First-principles data

Formula & Space group & Functional & Tuned short-range exact-exchange mixing parameter [%] & Spread of the WF selected for tuning [Å²] \\
\hline
beta-Ga2O3 & #12 & an optimally tuned hybrid (PBE-based) & 27.6 & 1.04 \\